Simulation summary

crystal, symmetry, case, theory, result
W2MoS3Se3, -, "sheet, +1.2% uniaxial strain in its plane, at right angles to a shortest lattice vector", GFN1-xTB (tight binding), "energy difference ΔE with respect to the unstrained lattice 1.304 meV atom⁻¹; in-plane uniaxial stress (+ tensile, − compressive) 1.125 N/m"
Ni3PtCo3, R3m, +2% strain applied along the [0001] axis, EAM (force field), "energy difference ΔE with respect to the unstrained lattice 3.266 meV atom⁻¹; σ (uniaxial, tension positive) 4.532 GPa"
HfMgCaGe2, Cmmm, under biaxial strain of -1% in the (001) plane, MACE-MPA-0 (machine-learned potential), energy difference ΔE with respect to the unstrained lattice 1.623 meV atom⁻¹; mean in-plane stress σ∥ (positive = tensile) -1.262 GPa
GeSi2O6, C222, "(001) in-plane biaxial strain of +2.25%, no out-of-plane cell relaxation", MACE-MPA-0+D3(BJ) (machine-learned potential), energy difference ΔE with respect to the unstrained lattice 11.31 meV atom⁻¹; mean in-plane stress σ∥ (positive = tensile) 5.323 GPa
MoNbTa2C4, C2/m, under biaxial strain of -0.75% in the (100) plane, MACE-MPA-0 (machine-learned potential), energy difference ΔE with respect to the unstrained lattice 2.348 meV atom⁻¹; mean in-plane stress σ∥ (positive = tensile) -4.537 GPa
Pb3ZrTi2O9, Pmm2, "+1.5% uniaxial strain along [100], other dimensions held", LDA, "energy difference ΔE with respect to the unstrained lattice 2.153 meV atom⁻¹; σ (uniaxial, tension positive) 3.505 GPa"
wurtzite zinc sulfide, P6_3mc, "(10-10) in-plane biaxial strain of +1.5%, no out-of-plane cell relaxation", PET-MAD-S 1.6 (machine-learned potential), energy difference ΔE with respect to the unstrained lattice 4.780 meV atom⁻¹; mean in-plane stress σ∥ (positive = tensile) 2.509 GPa
GeSi2, Cm, -2% strain applied along the [100] axis, PET-MAD-S 1.6 (machine-learned potential), "energy difference ΔE with respect to the unstrained lattice 3.639 meV atom⁻¹; σ (uniaxial, tension positive) -2.741 GPa"
Pt2FeMn, Pmmm, +1.6% strain applied along the [010] axis, MACE-MPA-0 (machine-learned potential), "energy difference ΔE with respect to the unstrained lattice 0.444 meV atom⁻¹; σ (uniaxial, tension positive) 0.686 GPa"
Sn5SiGe6, P3m1, under biaxial strain of -2% in the (11-20) plane, GFN1-xTB (tight binding), energy difference ΔE with respect to the unstrained lattice 5.618 meV atom⁻¹; mean in-plane stress σ∥ (positive = tensile) -1.762 GPa
Sn3GeO8, C2/m, +1.5% biaxial strain in the (010) plane, rigid-ion Morse (force field), energy difference ΔE with respect to the unstrained lattice 6.688 meV atom⁻¹; mean in-plane stress σ∥ (positive = tensile) 6.159 GPa
ordered W0.5Mo0.5Si2, C2/m, under biaxial strain of -2% in the (001) plane, PET-OMAD-S (machine-learned potential), energy difference ΔE with respect to the unstrained lattice 16.84 meV atom⁻¹; mean in-plane stress σ∥ (positive = tensile) -10.34 GPa
ordered CuIn0.5Al0.5O2, C2/m, under biaxial strain of -1% in the (010) plane, PBEsol, energy difference ΔE with respect to the unstrained lattice 2.889 meV atom⁻¹; mean in-plane stress σ∥ (positive = tensile) -3.731 GPa
Au3Li, I4/mmm, under biaxial strain of +0.75% in the (001) plane, PET-MAD-S 1.6 (machine-learned potential), energy difference ΔE with respect to the unstrained lattice 0.552 meV atom⁻¹; mean in-plane stress σ∥ (positive = tensile) 0.672 GPa
ordered Hf1.5Zr1.5Al3C5, P3m1, under biaxial strain of +1.5% in the (11-20) plane, PET-OMAD-S (machine-learned potential), energy difference ΔE with respect to the unstrained lattice 6.545 meV atom⁻¹; mean in-plane stress σ∥ (positive = tensile) 5.777 GPa
W3GeSi5, Cm, +3% strain applied along the [010] axis, r²SCAN, "energy difference ΔE with respect to the unstrained lattice 16.24 meV atom⁻¹; σ (uniaxial, tension positive) 12.45 GPa"